tetragonal IrLaSn₃ in I4mm, (100) facet, d_slab = 4.8 Å / r²SCAN / near-Fermi-level density of states (DOS, window half-width ≈ 0.2 eV) 0.794 states/eV per atom
scandium nickel borocarbide (ScNi₂B₂C), (100) surface slab, ≈8-Å-thick layer, indices in the ordered crystal's lattice basis / GGA-PBEsol / near-Fermi-level density of states (DOS, window half-width ≈ 0.2 eV) 0.570 states/eV per atom